## Al4Zr2C5 [R-3m, no. 166]
DFT (PBEsol) results
DOS within ~0.4 eV of EF: 0.164 states/eV per atom

## WMo5 [P4/mmm, no. 123]
DFT (PBEsol) results
DOS within ~0.4 eV of EF: 0.603 states/eV per atom

## Bi13O20 [I23, no. 197], neutral missing Bi atom (4-fold site), calculated in a cell of 33 atoms
MS2 results
remark: doubtful: the average over energy may be far from the value at the Fermi level itself, and can even change the other way
DOS within ~0.4 eV of EF: 0.428 states/eV per atom

## Ti3Fe5 [Im-3m, no. 229], Co on the Ti site, 16.7% Co-doped
PW91 results
DOS within ~0.4 eV of EF: 0.717 states/eV per atom
spin polarization near the Fermi level: -7.94 %
cell spin magnetic moment: 14.57 μ_B
highest spin magnetic moment among all atomic sites: 2.357 μ_B